First-principles data

Compound & System & Theory & Remark & Zn 2p chemical shift in binding energy, referenced to the average of all Zn sites in the defect-free film [eV] \\
\hline
a-InGaZnO$_{4}$ obtained at a quenching rate of 3 K ps⁻¹ & Zn atom (neighbours O at 1.87, 1.95, 2.02 and 2.13 Å; nearest metal Ga at 2.71 Å), no defects, quench #2 & HSE06 ΔSCF on r2SCAN geometries & not checked against measurements; a learned potential made the glass & 0.39 \\